{"formula": "Ti2V2W2Zn", "sg": "I4/mmm", "xc": "r2SCAN meta-GGA", "resistivity at 300 K of a square wire 8 nm wide in r2SCAN [μΩ cm]": 36.7}
{"formula": "Sc2TcAl", "sg": "Fm-3m", "case": "(111) face", "xc": "r2SCAN+rVV10", "surface energy [J/m²]": 2.0}
{"formula": "Mg2NbO2F3", "sg": "Pm", "case": "temperature: 300", "xc": "Boltzmann equation in PET-MAD, on a structure that the potential relaxed and DFT didn't", "mean lattice thermal conductivity at 300 K by the Boltzmann equation in a learned potential [W/(m K)]": 10.09, "lattice thermal conductivity in its best direction at 300 K by the Boltzmann equation in a learned potential [W/(m K)]": 19.50, "lattice thermal conductivity in its worst direction at 300 K by the Boltzmann equation in a learned potential [W/(m K)]": 3.23, "ratio of the best direction's lattice thermal conductivity to the worst's at 300 K by the Boltzmann equation in a learned potential": 6.04, "mean lattice thermal conductivity with one isotope of each element at 300 K by the Boltzmann equation in a learned potential [W/(m K)]": 10.19, "mean width of the phonons, as a share of their frequency, at 300 K by the Boltzmann equation in a learned potential [%]": 1.20}
{"formula": "Li2Ti3Pd2AuIn3", "sg": "I-4m2", "case": "(110) face", "xc": "r2SCAN meta-GGA", "remark": "may be polar", "surface energy [J/m²]": 1.6}
{"formula": "BeZr6Cl12", "sg": "P-1", "xc": "r2SCAN meta-GGA", "density [g/cm³]": 3.12, "energy above competing phases [meV/atom]": 10, "cohesive energy [eV/atom]": 4.71}
{"formula": "hexagonal diamond elemental silicon", "xc": "r2SCAN meta-GGA", "mean linear thermal expansion at 300 K in the full quasi-harmonic approximation by r2SCAN [10⁻⁶/K]": 2.8, "share of the positive part of the expansion at 300 K that modes with a negative Grüneisen parameter cancel, by r2SCAN [%]": 31, "experimental value": "Si (fcc, Fd-3m): linear thermal expansion coefficient 2.5 10⁻⁶/K (293 K)"}
{"formula": "TlHg2O3", "sg": "Pmmn", "xc": "DFT (PBEsol)", "calculated band gap [eV]": 0.0}
{"formula": "LiMgTi2TaC2O3", "sg": "P6_3mc", "xc": "r2SCAN meta-GGA", "density [g/cm³]": 6.18, "energy above competing phases [meV/atom]": 48, "cohesive energy [eV/atom]": 6.50, "states at Fermi level [per eV per atom]": 0.15}